Formula & Method & Shortest bond from adsorbate C to surface Pt [Å] & Longest C-C bond length within the adsorbate [Å] & C-H bond length within the adsorbate [Å] \\
\hline
CCHCHCHCC adsorbed on Pt(111) & rev-vdW-DF2 & 1.98 & 1.42 & 1.09 \\